DFT results

We ran transition-state theory on r²SCAN+rVV10 (no better than guessing on published processes) on the initial uptake of tetrakis(tert-butoxo)hafnium with no inhibitor on bare Cu(111) versus bare amorphous Al2O3 (precursor at 10 Pa) (remark: this method missed its lab check on sticking probabilities; first steps on ideal surfaces, not a film's selectivity; one patch of a glass that a learned potential made; the limits are for a further step that takes 1 s or no time; this approach missed its lab check on selectivity; uptake on bare Al2O3 may be too high) and found that its log10(r_Cu(111) / r$_{bare}$ Al$_2$O$_3$), lower limit, at 350 °C is -3.9 and its upper bound on log10 of the ratio of the uptake rate on Cu(111) to that on bare Al$_2$O$_3$ at 350 °C is -0.2.